{"formula": "pristine W(110) slab", "case": "band of the W-C stretch of CH bonded to two C and W (mixed with the skeletal bend at CH bonded to two C and W; skeletal bend at C bonded to two C, N and two W; the higher in wavenumber of 2 such; one mode per cell) at the reacting site after the step aniline → NHPh* + H* (aniline dissociates at a bond to H), lateral cell size 1.1 nm²", "xc": "PBEsol", "remark": "the product may have lower forms", "⟨d⟩ of the stretching bonds [Å]": 2.163}
{"formula": "Si(110) slab with H atoms on the remaining surface sites", "case": "band of the Si-H stretch of SiH bonded to Ge and two Si (one mode per cell) at the reacting site after the step SiH2Cl2(g) → SiHCl2* + H* (at two bonded surface atoms (bare Ge and bare Ge)), lateral cell size 1.3 nm²", "xc": "PBEsol", "remark": "not checked against measurements; the product may have lower forms", "out-of-plane IR intensity per cell [km/mol]": 0.4}
{"formula": "amorphous In-Ga-Zn oxide (In:Ga:Zn = 1:3:6)", "case": "O atom (neighbours Zn at 2.04 Å (which has 4 O), Ga at 2.07 Å (5 O), In at 2.17 Å (5 O), In at 2.24 Å (6 O)), defect-free, quenched sample 6, 1 eV broadening, energy scale calibrated to ZnO's measured peak", "xc": "LAK with a full core hole on r²SCAN geometries", "remark": "not checked against measurements; a learned potential made the glass", "O K-edge absorption cross section at the 1st of 3 peaks [Mb]": 0.95, "σ_abs at O K-edge peak 2 of 3 [Mb]": 1.04, "σ_peak (O K-edge XAS, peak 3 of 3) [Mb]": 0.37}
{"formula": "amorphous oxide of In and Ga in the atomic ratio 1:2", "case": "O atom (bonded to 2 In and 1 Ga at 1.89 to 2.17 Å), defect-free, melt-quenched sample 6", "xc": "r²SCAN with semicore states", "remark": "such values missed their lab check; a learned potential made the glass", "C_Q (e²qQ/h) of ¹⁷O [MHz]": 5.18}